DFT results

DFT (r2SCAN) gives the 119Sn Mössbauer spectrum of YMg2SnN [P4/mmm] a Sn isomer shift relative to CaSnO₃ or SnO₂ of 1.76 mm/s, a Sn Mössbauer ΔEQ of -0.71 mm/s, an electric field gradient Vzz at Sn of 8.54 ×10²¹ V/m² and an electric field gradient asymmetry η at the tin nucleus of 0.00.

r2SCAN+rVV10 predicts that the 119Sn Mössbauer effect in trigonal SnMn₂K₃Br₉ [P3̄m1] has a Sn isomer shift relative to CaSnO₃ or SnO₂ of 4.16 mm/s, a Sn Mössbauer ΔEQ of 0.13 mm/s, an electric field gradient Vzz at Sn of -1.57 ×10²¹ V/m² and an electric field gradient asymmetry η at the tin nucleus of 0.00.

DFT (r2SCAN) predicts that the 119Sn Mössbauer effect in tetragonal SnAu₅Ca₂ [I4mm] has a Sn isomer shift relative to CaSnO₃ or SnO₂ of 2.15 mm/s, a Sn Mössbauer ΔEQ of -0.27 mm/s, an electric field gradient Vzz at Sn of 3.27 ×10²¹ V/m² and an electric field gradient asymmetry η at the tin nucleus of 0.00.

DFT (r2SCAN) gives the 119Sn Mössbauer spectrum of Zr2V2SnSi [P4mm] a Sn isomer shift relative to CaSnO₃ or SnO₂ of 1.69 mm/s, a Sn Mössbauer ΔEQ of 0.04 mm/s, an electric field gradient Vzz at Sn of -0.42 ×10²¹ V/m² and an electric field gradient asymmetry η at the tin nucleus of 0.00.

DFT (r2SCAN) gives the 119Sn Mössbauer spectrum of PdAu6Sn [P-6m2] a Sn isomer shift relative to CaSnO₃ or SnO₂ of 2.16 mm/s, a Sn Mössbauer ΔEQ of -0.12 mm/s, an electric field gradient Vzz at Sn of 1.47 ×10²¹ V/m² and an electric field gradient asymmetry η at the tin nucleus of 0.00.

DFT (r2SCAN) predicts that the 119Sn Mössbauer spectrum of Fe8Sn [I4/mmm] has a Sn isomer shift relative to CaSnO₃ or SnO₂ of 1.46 mm/s and a Sn Mössbauer ΔEQ of 0.01 mm/s.

r2SCAN+rVV10 gives the 119Sn Mössbauer effect in orthorhombic SnBaOS [Pbcm] a Sn isomer shift relative to CaSnO₃ or SnO₂ of 2.41 mm/s, a Sn Mössbauer ΔEQ of 1.93 mm/s, an electric field gradient Vzz at Sn of -23.2 ×10²¹ V/m² and an electric field gradient asymmetry η at the tin nucleus of 0.16.

DFT (r2SCAN) gives the 119Sn Mössbauer effect in orthorhombic SnInY₂ [Amm2] a Sn isomer shift relative to CaSnO₃ or SnO₂ of 1.81 mm/s, a Sn Mössbauer ΔEQ of 0.76 mm/s, an electric field gradient Vzz at Sn of -9.19 ×10²¹ V/m² and an electric field gradient asymmetry η at the tin nucleus of 0.02.